DFT results

We ran rev-vdW-DF2 on monoclinic Li2YBiTe4 [No. 10] and found that its volume is 29.4 Å^3/atom.

When hexagonal BaCdOS [No. 186] is calculated with r²SCAN, the formation energy per atom is -1.91 eV per atom.